Simulation summary

bare m-ZrO₂(1̄11) surface, surface Zr atom (bonded to 6 O, and to Cl of the adsorbate; 1.4 Å below the adsorbate-free surface's top heavy atom; one of 3 alike) beside intact adsorbed Si2Cl6, coverage 0.75 per nm²; HSE06 ΔSCF on r²SCAN+rVV10 geometries (remark: its lab check passed, but had no case like this; at best metastable, as a reacted form is lower; less sure for a transition metal in a compound); Zr 3d5/2 core-level shift with respect to the substrate line: 0.09 eV